{"formula": "YZr5Zn6", "sg": "Immm", "case": "(001) surface, 14.1 Å film", "xc": "PET-MAD-S 1.6 (machine-learned potential)", "surface energy [J/m2]": 1.84}
{"formula": "BaPt₂InSn", "sg": "P2₁/m", "case": "(010) facet, slab thickness = 9.3 Å", "xc": "DFT (r2SCAN)", "surface energy [J/m2]": 0.79}
{"formula": "CoPtNi₅", "sg": "R3m", "case": "(112̄0) facet, slab thickness = 5.1 Å", "xc": "DFT (PBEsol)", "surface energy [J/m2]": 2.47}
{"formula": "GaAlAs2", "sg": "Imm2", "case": "(100) surface, 3.7 Å film", "xc": "DFT (r2SCAN)", "surface energy [J/m2]": 0.22}
{"formula": "Ru₅Pt", "sg": "P6̄m2", "case": "(112̄0) facet, slab thickness = 5.4 Å", "xc": "hybrid DFT (HSE06)", "remark": "doubtful: it includes the strain energy of another functional's geometry", "surface energy [J/m2]": 3.33}
{"formula": "Ti2Ta2Ru3Cu", "sg": "R3m", "case": "(11-20) surface, 4.4 Å film", "xc": "DFT (r2SCAN)", "surface energy [J/m2]": 2.24}
{"formula": "InNiF6", "sg": "R-3", "case": "(10-10) surface, 7.3 Å film", "xc": "DFT (PBEsol)", "surface energy [J/m2]": 0.66}
{"formula": "Sc₄Pd₅Ag", "sg": "P4/mmm", "case": "(110) facet, slab thickness = 4.7 Å", "xc": "DFT (PBEsol)", "surface energy [J/m2]": 1.28}
{"formula": "IrNi5Zn6", "sg": "Cmmm", "case": "(010) surface, 12.2 Å film", "xc": "DFT (LDA)", "remark": "doubtful: it includes the strain energy of another functional's geometry", "surface energy [J/m2]": 2.53}
{"formula": "LiTl", "sg": "Pm3̄m", "case": "(110) facet, slab thickness = 16.9 Å", "xc": "DFT (PBEsol)", "remark": "doubtful", "surface energy [J/m2]": 0.53}
{"formula": "BaPt4Si4", "sg": "I4/m", "case": "(100) surface, 4.2 Å film", "xc": "r²SCAN+SOC", "remark": "doubtful: it includes the strain energy of another functional's geometry", "surface energy [J/m2]": 1.19}
{"formula": "Fe₄CoGa", "sg": "P4/mmm", "case": "(110) facet, slab thickness = 8.1 Å", "xc": "HSE12s", "remark": "doubtful: it includes the strain energy of another functional's geometry", "surface energy [J/m2]": 1.61}
{"formula": "Co₃Si", "sg": "Cmcm", "case": "(010) facet, slab thickness = 11.0 Å", "xc": "DFT (LDA)", "remark": "doubtful: it includes the strain energy of another functional's geometry", "surface energy [J/m2]": 3.63}
{"formula": "ordered Cs₀.₅Rb₀.₅BiS₂", "sg": "C2", "case": "(100) facet, slab thickness = 15.7 Å", "xc": "mBEEF", "remark": "doubtful: it includes the strain energy of another functional's geometry", "surface energy [J/m2]": 0.23}
{"formula": "Fe₃Co₂Pd", "sg": "P4/mmm", "case": "(110) facet, slab thickness = 7.7 Å", "xc": "DFT (r2SCAN)", "surface energy [J/m2]": 2.30}
{"formula": "Ta₂Co", "sg": "I4/mcm", "case": "(100) facet, slab thickness = 6.1 Å", "xc": "r²SCAN+rVV10", "surface energy [J/m2]": 3.49}